DFT results

tetragonal (P42/nmc) HfO2 co-doped with 3.12 at.% Sc and 3.12 at.% P (cation basis), fully relaxed, single Hf30ScPO64 SQS
functional: hybrid DFT (HSE06)
remark: not checked against measurements; the tetragonal cell is distorted, and is tetragonal only on average; the cell is held, and may deform if free
mean electronic dielectric constant: 4.38